Computed values

| Formula | Symmetry | Method | Electron effective mass m* [m₀] |
|---|---|---|---|
| PbZn3S4 | I-42m | GLLB-SC | 0.35 |
| LiNbOsPb | F-43m, no. 216 | mBEEF | 0.43 |
| LiZnBiF6 | P3, no. 143 | hybrid DFT (HSE06) | 0.69 |
| platinum(II) sulfate | I-4, no. 82 | TM | 6.64 |